Simulation summary

| formula | space group | method | remark | ΔE_mix vs. P4/mmm Cs₅AuO₂Se and P4/mmm Cs₅AuS₂Se [meV per atom] |
|---|---|---|---|---|
| Cs₅AuSOSe | P4mm, tetragonal | WC | doubtful: it includes the strain energy of another functional's geometry | -6.672 |